Computed values

perovskite BaTiO3 with 1 Ce for Ti in 8 formula units, stress-free, space group R3m, pseudocubic axes a ≤ b ≤ c
functional: LDA
remark: not checked against measurements; includes local shifts around the defects
mean polar displacement Δ_Ti along a: 0.117 Å
mean polar off-centring of titanium along the b axis: 0.117 Å
average polar displacement of Ti along c: 0.117 Å

AlF on Rh(100), 1.16 nm² of surface per periodic cell
functional: optB88-vdW//rev-vdW-DF2
remark: not checked against measurements; lies above a mixture of thinner and denser layers in rev-vdW-DF2
coverage-averaged adsorption energy at 5.2/nm², per adsorbate, negative when stable: -3.75 eV